Compound; Case; Method; Remark; Result
free-standing (101) slab of polar orthorhombic (Pca21) HfO₂ with 12 cation layers; polarization along c, 1 OH⁻ adsorbed on the positive surface and 1 H⁺ on the negative surface per 36 Å² cell; r2SCAN+rVV10; not checked against measurements; "interlayer relaxation between cation layers 1 and 2 relative to the bulk (numbered from the positive polar surface) -9.5 %; interlayer relaxation between cation layers 2 and 3 relative to the bulk (numbered from the positive polar surface) 1.1 %; interlayer relaxation between cation layers 3 and 4 relative to the bulk (numbered from the positive polar surface) 0.5 %; interlayer relaxation between cation layers 4 and 5 relative to the bulk (numbered from the positive polar surface) -0.4 %; interlayer relaxation between cation layers 5 and 6 relative to the bulk (numbered from the positive polar surface) -0.4 %; interlayer relaxation between cation layers 6 and 7 relative to the bulk (numbered from the positive polar surface) 0.1 %"
free-standing (001) slab of polar orthorhombic (Pca21) ZrO₂ with 6 cation layers; polar direction [001], HF taken up on top and bottom (1 each per 27 Å² cell), faces identified by the polarization of the freshly cut slab; r2SCAN+rVV10; "not checked against measurements; the film left that phase as it relaxed, and what it became depends on the search"; "interlayer relaxation between cation layers 1 and 2 relative to the bulk (numbered from the positive polar surface) 4.1 %; interlayer relaxation between cation layers 2 and 3 relative to the bulk (numbered from the positive polar surface) 4.2 %; interlayer relaxation between cation layers 3 and 4 relative to the bulk (numbered from the positive polar surface) 4.1 %; interlayer relaxation between cation layers 4 and 5 relative to the bulk (numbered from the positive polar surface) 4.1 %; interlayer relaxation between cation layers 5 and 6 relative to the bulk (numbered from the positive polar surface) 4.3 %"
freestanding Hf₀.₅Zr₀.₅O₂ membrane with (101) faces and 2 cation layers, derived from the tetragonal P42/nmc polymorph; Miller indices referred to a 3.6 × 3.6 × 5.2 Å cell, alternating Hf and Zr planes, 4 O each replaced by 2 F per surface per 45 Å² cell; r2SCAN+rVV10; "not checked against measurements; the film left that phase as it relaxed, and what it became depends on the search; the phase may yet survive in DFT"; relative change in interlayer spacing from the bulk value for cation layers 1 and 2 (layer 1 at the surface, mean of the two faces) 14.4 %